Computed values

DFT (r2SCAN) predicts that NRh₂Zr₄ (Fd-3m) has an elongation of the crystal's equilibrium form of 1, a flatness of the equilibrium crystal habit of 1, a ⟨γ⟩_Wulff of 2.076 J m-2, a formation energy at a particle size of 5 nm of -0.839 eV per atom and a Wulff shape sphericity Ψ of 0.99.
DFT (r2SCAN) gives FeNiTi₄ (F-43m) an elongation of the crystal's equilibrium form of 1, a flatness of the equilibrium crystal habit of 1, a ⟨γ⟩_Wulff of 2.27 J m-2, a formation energy at a particle size of 5 nm of 0.051 eV per atom and a Wulff shape sphericity Ψ of 0.99.